DFT results

When the ligand transfer Cl* + Zn(CH3)2 → CH3* + ZnCl(CH3), which hands CH3 to a top Cu atom (originally bonded to 3 Cl) on CuCl(110) (1.60 nm² cell) is calculated with r2SCAN+rVV10 (remark: the whole slab distorted, so it may not be the real surface), the interatomic C-Cu distance in the activated complex (bond made by the reaction) is 1.99 Å, the interatomic Zn-Cl distance in the activated complex (bond made by the reaction) is 2.33 Å, the interatomic Zn-C distance in the activated complex (bond cleaved by the reaction) is 2.45 Å, the interatomic Cl-Cu distance in the activated complex (bond cleaved by the reaction) is 3.21 Å and the lower bound for the TS imaginary mode (magnitude) is 66 cm-1.